{"formula": "ordered Zn0.25Hg0.75S0.5Te0.5", "sg": "R3m", "xc": "Stillinger-Weber (force field)", "bulk modulus K [GPa]": 55}
{"formula": "Al2CO", "sg": "R-3m", "xc": "PET-OMat-S (machine-learned potential)", "bulk modulus K [GPa]": 183}
{"formula": "zirconium vanadium antimonide (ZrVSb)", "sg": "I4/mmm", "xc": "DFT-PBEsol", "bulk modulus K [GPa]": 138}
{"formula": "Ca3ZnO4", "sg": "Cmmm", "xc": "DFT-PBEsol", "bulk modulus K [GPa]": 124}
{"formula": "intermetallic Rh2CdPb3", "sg": "Fmmm", "xc": "DFT-HSE06", "bulk modulus K [GPa]": 83}
{"formula": "ordered Hf0.5Ti0.5N", "sg": "I41/amd", "xc": "DFT-PBEsol", "bulk modulus K [GPa]": 283}
{"formula": "intermetallic VMo2Mn", "sg": "F-43m", "xc": "vdW-DF3-opt2", "bulk modulus K [GPa]": 255}
{"formula": "Ti5Te", "sg": "Cmmm", "xc": "DFT-r2SCAN", "bulk modulus K [GPa]": 115}
{"formula": "intermetallic Pt2CuIn", "sg": "I4/mmm", "xc": "PET-OMAD-S (machine-learned potential)", "bulk modulus K [GPa]": 185}
{"formula": "intermetallic Pd5AuCu2", "sg": "I4/mmm", "xc": "MACE-MPA-0 (machine-learned potential)", "bulk modulus K [GPa]": 144}
{"formula": "PbSnSSe", "sg": "P2/m", "xc": "PET-OMat-S (machine-learned potential)", "bulk modulus K [GPa]": 46}
{"formula": "Ga5NP3As", "sg": "R3m", "xc": "DFT-PBEsol", "bulk modulus K [GPa]": 88}
{"formula": "TeAsCl", "sg": "P3m1", "xc": "BEEF-vdW", "bulk modulus K [GPa]": 17}
{"formula": "Ba2Mg2Te3Se", "sg": "Pm", "xc": "DFT-PBEsol", "bulk modulus K [GPa]": 40}
{"formula": "intermetallic BaZnGa2Al", "sg": "I-4m2", "xc": "DFT-HSE06", "bulk modulus K [GPa]": 53}
{"formula": "SrMgCu2", "sg": "R-3m", "xc": "DFT-PBEsol", "bulk modulus K [GPa]": 43}